Simulation summary

Crystal; Symmetry; Case; Theory; Remark; Result
Ga3AlO6; Cm; +1.6% uniaxial strain along [010]; PBE; -; effective mass of electrons 0.26 m_0
AlGa6InN8; P-42m, #111; +1.2% biaxial strain in the (001) plane; PBE; -; calculated lowest direct bandgap 1.347 eV
ordered W0.5Mo0.5S3; Amm2, #38; +4.5% biaxial strain in the (001) plane; rVV10; -; "a-axis length 4.860 Å; lattice parameter b 4.574 Å; c-axis length 16.33 Å; ρ 4.318 g/cm³; nearest-neighbor distance averaged over all atoms 2.277 Å; shortest W–X distance (X in the first shell) 2.143 Å"
SnGeS2; Cm; -; revPBE; -; lowest zone-centre optic mode frequency (negative when imaginary) 72.92 cm-1
ordered TaAs0.5P0.5; P-6m2, #187; -; PBEsol; -; "a-axis length 3.325 Å; c-axis length 6.790 Å; ρ 11.95 g/cm³; nearest-neighbor distance averaged over all atoms 2.540 Å"
SnTiSi2O8; I-4m2; -; PBEsol; -; "ρ 4.761 g/cm³; nearest-neighbor distance averaged over all atoms 1.701 Å; a-axis length 6.390 Å; c-axis length 5.991 Å; average Ti-site bond length (4 nearest neighbors) 2.004 Å"
Cr2I2ClBr3; -; sheet, +1% biaxial strain in its plane; r2SCAN; -; "nearest-neighbor distance averaged over all atoms 2.520 Å; thickness between the outermost atoms 3.102 Å; shortest Cl–X distance (X in the first shell) 2.382 Å; longest Cl bond length in the first coordination shell 2.382 Å"
Ba3O9SnTi2; Cmm2, #35; -; LAK; doubtful: it includes the strain energy of another functional's geometry; formation energy per atom -3.15 eV per atom